Formula & Case & Method & Remark & Result \\
\hline
amorphous ternary oxide containing gallium and zinc in a mole ratio of 5 to 1 & O atom (bonded to 1 Ga and 3 Zn at 1.85 to 2.08 Å), defect-free, quenched sample 1 & HSE06 on r2SCAN geometries & such values missed their lab check; a learned potential made the glass & ¹⁷O quadrupolar coupling constant C_Q 2.91 MHz \\
amorphous InGaZnO4 (cooled at 3 K/ps) & O atom (bonded to 3 Ga; 3.92 Å from the defect) at an O vacancy holding two H (charge 0; as two H on metals; the missing O was bonded to 2 In, 1 Ga and 1 Zn; nearest metals Ga at 1.7 Å, Zn at 2.0 Å, In at 2.2 Å, In at 2.6 Å and Zn at 3.3 Å) & r²SCAN & such values missed their lab check; a learned potential made the glass & ¹⁷O quadrupolar coupling constant C_Q 4.42 MHz; asymmetry parameter η of the electric field gradient tensor 0.30 \\
amorphous ternary oxide containing gallium and zinc in a mole ratio of 1 to 1 & O atom (bonded to 4 Zn; 3.04 Å from the defect) at an O vacancy (charge +2; the missing O was bonded to 2 Ga and 1 Zn; nearest metals Zn at 2.7 Å, Ga at 2.7 Å, Ga at 3.1 Å, Zn at 3.7 Å and Ga at 3.8 Å) & LAK on r2SCAN geometries & such values missed their lab check; a learned potential made the glass & ¹⁷O quadrupolar coupling constant C_Q 1.88 MHz \\
amorphous ternary oxide containing indium and zinc in a mole ratio of 1 to 5 & O atom (bonded to 2 In and 2 Zn at 2.02 to 2.26 Å), defect-free, quenched sample 2 & LAK on r2SCAN geometries & such values missed their lab check; a learned potential made the glass & ¹⁷O quadrupolar coupling constant C_Q 3.03 MHz \\
amorphous indium gallium zinc oxide with an atomic ratio of In:Ga:Zn = 2:2:1 & O atom (bonded to 2 In and 1 Ga at 1.89 to 2.09 Å), defect-free, quenched sample 2 & r2SCAN with semicore states & such values missed their lab check; a learned potential made the glass & ¹⁷O quadrupolar coupling constant C_Q 6.02 MHz \\
amorphous In-Ga-Zn oxide (In:Ga:Zn = 1:2:1) & O atom (bonded to 2 In and 1 Ga; 3.52 Å from the defect) at interstitial H (charge +1; as a hydroxyl; nearest metals Zn at 2.4 Å, Ga at 2.4 Å, In at 2.4 Å, Ga at 2.8 Å and In at 2.8 Å) & HSE06 on r2SCAN geometries & such values missed their lab check; a learned potential made the glass & ¹⁷O quadrupolar coupling constant C_Q 3.67 MHz \\
amorphous Ga-Zn oxide (Ga:Zn = 1:5) & O atom (bonded to 1 Ga and 2 Zn; 2.90 Å from the defect) at an O vacancy (charge +2; the missing O was bonded to 4 Zn; nearest metals Zn at 1.9 Å, Zn at 2.4 Å, Zn at 2.7 Å, Zn at 2.8 Å and Ga at 3.1 Å) & r²SCAN & such values missed their lab check; a learned potential made the glass; includes a lasting rearrangement of the glass & ¹⁷O quadrupolar coupling constant C_Q 4.62 MHz; asymmetry parameter η of the electric field gradient tensor 0.55 \\
amorphous indium gallium zinc oxide with an atomic ratio of In:Ga:Zn = 2:1:3 & O atom (bonded to 1 In and 3 Zn; 3.21 Å from the defect) at interstitial H (charge -1; as a hydroxyl; nearest metals Zn at 2.5 Å, Zn at 2.6 Å, In at 2.7 Å, In at 2.9 Å and Zn at 2.9 Å) & r²SCAN & such values missed their lab check; a learned potential made the glass; it may ionize in a larger cell; metals trap two of the electrons, and in HSE06 such forms are almost never as stable as charge +1 & ¹⁷O quadrupolar coupling constant C_Q 2.71 MHz; asymmetry parameter η of the electric field gradient tensor 0.43 \\
amorphous indium gallium zinc oxide with an atomic ratio of In:Ga:Zn = 4:1:1 & O atom (bonded to 4 In; 2.42 Å from the defect) at an O vacancy holding one H (charge +1; as H on metal; the missing O was bonded to 4 In; nearest metals In at 2.0 Å, In at 2.3 Å, In at 2.6 Å, In at 2.6 Å and In at 3.5 Å) & HSE06 on r2SCAN geometries & such values missed their lab check; a learned potential made the glass & ¹⁷O quadrupolar coupling constant C_Q -1.61 MHz \\
amorphous In-Ga-Zn oxide (In:Ga:Zn = 1:1:2) & O atom (bonded to 1 In and 3 Zn at 1.94 to 2.22 Å), defect-free, quenched sample 1 & HSE06 on r2SCAN geometries & such values missed their lab check; a learned potential made the glass & ¹⁷O quadrupolar coupling constant C_Q -1.57 MHz \\
amorphous In-Zn oxide (In:Zn = 1:3) & O atom (bonded to 4 Zn; 3.39 Å from the defect) at an O vacancy (charge +2; the missing O was bonded to 1 In and 3 Zn; nearest metals Zn at 1.9 Å, In at 2.6 Å, Zn at 2.7 Å, Zn at 2.7 Å and Zn at 3.1 Å) & LAK on r2SCAN geometries & such values missed their lab check; a learned potential made the glass & ¹⁷O quadrupolar coupling constant C_Q -2.26 MHz \\
amorphous indium gallium zinc oxide with an atomic ratio of In:Ga:Zn = 2:1:1 & O atom (bonded to 1 In, 1 Ga and 2 Zn; 3.05 Å from the defect) at an O vacancy holding one H (charge +1; as H on metal; the missing O was bonded to 2 In and 2 Zn; nearest metals Zn at 2.0 Å, In at 2.2 Å, In at 2.2 Å, Zn at 2.5 Å and Zn at 3.5 Å) & HSE06 on r2SCAN geometries & such values missed their lab check; a learned potential made the glass & ¹⁷O quadrupolar coupling constant C_Q -1.07 MHz \\
amorphous Ga-Zn oxide (Ga:Zn = 2:1) & O atom (bonded to 3 Ga; to 2 Ga without the defect; 2.57 Å from the defect) at interstitial H (charge -1; as a hydroxyl; nearest metals Ga at 2.4 Å, Ga at 2.4 Å, Ga at 2.5 Å, Ga at 2.5 Å and Ga at 2.6 Å) & LAK on r2SCAN geometries & such values missed their lab check; a learned potential made the glass; metals trap two of the electrons, and in HSE06 such forms are almost never as stable as charge +1; the sign means little, as η is near 1 & ¹⁷O quadrupolar coupling constant C_Q 3.16 MHz \\
amorphous ternary oxide containing indium and zinc in a mole ratio of 5 to 1 & O atom (bonded to 3 In; 2.46 Å from the defect) at an O vacancy (charge 0; the missing O was bonded to 4 In; nearest metals In at 2.0 Å, In at 2.1 Å, In at 2.3 Å, In at 2.4 Å and In at 3.5 Å) & r²SCAN & such values missed their lab check; a learned potential made the glass; it may ionize in a larger cell & ¹⁷O quadrupolar coupling constant C_Q 5.10 MHz; asymmetry parameter η of the electric field gradient tensor 0.63 \\
amorphous indium gallium zinc oxide with an atomic ratio of In:Ga:Zn = 3:1:2 & O atom (bonded to 1 In and 3 Zn at 1.91 to 2.28 Å), defect-free, quenched sample 2 & LAK on r2SCAN geometries & such values missed their lab check; a learned potential made the glass; the sign means little, as η is near 1 & ¹⁷O quadrupolar coupling constant C_Q -2.12 MHz \\
amorphous indium gallium zinc oxide with an atomic ratio of In:Ga:Zn = 10:1:1 & O atom (bonded to 1 In and 2 Ga at 1.82 to 2.20 Å), defect-free, quenched sample 1 & r²SCAN & such values missed their lab check; a learned potential made the glass & ¹⁷O quadrupolar coupling constant C_Q 4.62 MHz; asymmetry parameter η of the electric field gradient tensor 0.39 \\